DFT results

a regular In-O bond near the interface of amorphous SiO2 on amorphous InGaZnO4 (model 2) (0.4 Å into the amorphous SiO2 from interface 1, total charge 0, reaction: In-O + NH3 → In-NH2 + H-O) was studied in r2SCAN+rVV10 (remark: one path at one site in one model; the bonds that change differ from those named; may include a change elsewhere in the stack; not checked against measurements), where its EIS relative to neutral site + NH₃(g) equals -0.84 eV, its ETS − E(site⁰) − E(NH₃, gas) equals 2.26 eV and its EFS − E(site⁰) − E(NH₃, gas) equals 1.87 eV.